DFT results

When a Sb atom (in C5H14OSbSiTe; bonded to O and Te, and to O of the surface) of the adsorbed product of the step O-Sb(OEt)2* + Te(SiMe3)2 → O-Sb(OEt)(Te(SiMe3))* + SiMe3(OEt) (earlier: Sb(OEt)3 binds at O-H and loses OEt as EtOH) on α-cristobalite SiO2(101) with 4.9 single silanols per nm² (coverage 0.61 per nm²) is calculated with r2SCAN ΔSCF on r2SCAN+rVV10 geometries (remark: not checked against measurements; the product may have lower forms; less sure, as electrons probably drifted into a level that the hole pulls down), the core-level Sb 3d5/2 binding-energy shift (relative to Sb bonded to 3 O in gaseous Sb(OEt)3) is -0.13 eV and the final-state (screening) part of the Sb 3d5/2 shift (relative to Sb bonded to 3 O in gaseous Sb(OEt)3) is -1.09 eV.